crystal  space group  system  theory  remark  substitution energy [eV]
VPt14Zn  P4/mmm  Ni substituting for Pt (site 1 of 5), 1 in 28  r2SCAN+rVV10  -  -0.35
cadmium diarsenide  I4122, no. 98  substitutional palladium on the cadmium site (Pd_Cd), 1 in 16  DFT (LDA)  doubtful: it includes the strain energy of another functional's geometry  0.80
Y2S2Se  Immm, no. 71  substitutional chlorine on the sulfur site (Cl_S), 1 in 14  DFT (PBEsol)  -  0.27
CaMgY2  P4mm  Zr substituting for Ca, 1 in 8  r2SCAN+SOC  doubtful: it includes the strain energy of another functional's geometry  0.79
SrCu3Si2  P63/mmc, no. 194  substitutional germanium on the silicon site (Ge_Si), 1 in 12  PET-OMat-S (machine-learned potential)  -  -0.05
La3RhIn3Si2  P31m, no. 157  substitutional aluminum on the indium site (Al_In), 1 in 9  DFT (PBEsol)  -  -0.09
β-tungsten silicide  -  substitutional beryllium on the silicon site (Be_Si), 1 in 18  DFT (PBEsol)  -  -0.34
K2H2AlOF5  Cmcm, no. 63  substitutional indium on the aluminum site (In_Al), 1 in 4  DFT (PBEsol)  -  4.59
BaSr2Ti3O9  P-3m1, no. 164  substitutional zirconium on the titanium site (Zr_Ti) (site 1 of 2), 1 in 6  DFT (PBEsol)  -  -0.42
cubic BaNbO3  -  substitutional rubidium on the barium site (Rb_Ba), 1 in 8  SevenNet-0 (machine-learned potential)  -  1.57
Sc2TiGa9  P4/mmm, no. 123  substitutional aluminum on the gallium site (Al_Ga) (site 4 of 4), 1 in 18  DFT (r2SCAN)  -  -0.05
chromium tetraboride  Immm, no. 71  substitutional nitrogen on the boron site (N_B), 1 in 24  DFT (PBEsol)  -  2.27